Simulation summary

HSE06 hybrid DFT predicts that a neutral platinum-on-selenium antisite defect (site 1 of 2) in a sheet of Pt₂SSe₃ (supercell of 24 atoms) (remark: doubtful) has an EA of 4.35 eV. r2SCAN-L gives a (001) slab of HgCs₂F₄ [I4/mmm] (film 21.4 angstroms in thickness) an EA of 2.50 eV. HSE06 hybrid DFT predicts that the (100) surface of CaAl2Te4 [I422] (16.0 Å film) has an EA of 3.74 eV. r2SCAN meta-GGA predicts that a (100) slab of Ag₂TeI₄ [I4/m] (film 12.0 angstroms in thickness) has an EA of 5.13 eV. WC predicts that a (101) slab of Ga₃Cs₂ [I4/mmm] (film 5.8 angstroms in thickness) has an EA of 1.22 eV. r2SCAN meta-GGA predicts that a (101̄0) slab of ZnCd₂S₃ [P6₃mc] (film 10.4 angstroms in thickness) has an EA of 4.13 eV. DFT (PBEsol) predicts that the (100) surface of LiMgBN2 [I-4m2] (15.1 Å film) has an EA of 2.32 eV. DFT-LDA gives a (112̄0) slab of In₅N₃P₂ [R3m] (film 5.6 angstroms in thickness) an EA of 4.86 eV. r2SCAN meta-GGA predicts that the (11-20) surface of InBiTe2 [R3m] (6.6 Å film) has an EA of 4.00 eV. HSE06 hybrid DFT predicts that a (112̄0) slab of SrGeF₆ [R3̄m] (film 10.7 angstroms in thickness) has an EA of 2.78 eV. AM05 predicts that the (100) surface of Tl2HgGeTe4 [I-42m] (8.3 Å film) has an EA of 3.88 eV. r2SCAN meta-GGA predicts that a (100) slab of SnTi₂Ca₂O₈ [C2/m] (film 10.4 angstroms in thickness) has an EA of 0.58 eV.